Calculated properties

[DFT (r2SCAN)] BaBi2O4 in C2/m: Young modulus = 29.8 GPa
[DFT (r2SCAN)] Na2ZrGe2O7 in P-1: Young modulus = 98 GPa
[r2SCAN+rVV10] AgCuCdSnSe4 in I-4: Young modulus = 43 GPa